{"formula": "substrate-free Hf0.5Zr0.5O2 film with a thickness of 6 cation layers, cut parallel to the (100) plane of the polar Pca21 crystal", "case": "polar axis c, Hf and Zr in alternate planes, 1×2 cell, bare, doped with 1 Sr for Hf and 1 O vacancy per 51 Å² cell, dopants in the middle layers", "xc": "LDA on r²SCAN+rVV10 geometries", "remark": "not checked against measurements", "energy to dissolve NaCl-structure SrO in the host and precipitate monoclinic HfO2 [eV per Sr]": 1.002}
{"formula": "slab model of the tetragonal ZrO2 (101) surface (P42/nmc, free-standing, 6 cation layers)", "case": "Miller indices based on a 3.6 × 3.6 × 5.2 Å unit cell, unpassivated, 1 Sr_Zr + 1 V_O per 45 Å² cell, Sr in the surface cation layer", "xc": "r²SCAN+rVV10", "remark": "not checked against measurements", "energy to dissolve NaCl-structure SrO in the host and precipitate monoclinic ZrO2 [eV per Sr]": -1.722, "dopant-induced shift in the vacuum-level step ΔE_vac (dopant side minus far side) [eV]": -0.79}